First-principles data

At the r2SCAN meta-GGA level, YSc2HfAs4 [P2/m] shows an imaginary part of the interband dielectric function at 0.5 eV of 3.4, an imaginary part of the interband dielectric function at 0.75 eV of 4.2, an imaginary part of the interband dielectric function at 1 eV of 6.0, an imaginary part of the interband dielectric function at 1.25 eV of 8.1, an imaginary part of the interband dielectric function at 1.5 eV of 8.5 and an imaginary part of the interband dielectric function at 2 eV of 9.8. According to r²SCAN+rVV10, C16H12N4O2S [P-1, No. 2] has a conduction-band density-of-states effective mass of 5.2 m₀, a Nc at 300 K of 3e+20 per cm³, an energy distance from the lowest conduction band to the next of 0.01 eV, a mh* of 1.2 m₀, a DOS effective mass m*_DOS (holes) of 3.3 m₀ and an effective valence band density of states (300 K) of 1.5e+20 per cm³.